Computed values

Calculations on Rb₂LiVCl₆ [#12] with r²SCAN+U+rVV10 yield a mean atomic volume of 24.7 Å³ per atom.

With r2SCAN, we obtain for LiSmGe [#189] a mean atomic volume of 21.6 Å³ per atom.

With r²SCAN+rVV10, we obtain for K₂SrCdI₆ [#146] a mean atomic volume of 43.0 Å³ per atom.

With r2SCAN, we obtain for V₆MnGa [#200] a mean atomic volume of 13.2 Å³ per atom.

With r²SCAN+rVV10, we obtain for Tl₂PdBrCl₃ [#38] a mean atomic volume of 30.4 Å³ per atom.

With r2SCAN, we obtain for Na₃Rh₂US₆ [#12] a mean atomic volume of 19.2 Å³ per atom.

With r2SCAN, we obtain for Zr2PdCu3Al2 [P3m1] a mean atomic volume of 15.8 Å³ per atom.

With r²SCAN+U, we obtain for AgCuCr₂O₄ [#187] a mean atomic volume of 11.4 Å³ per atom.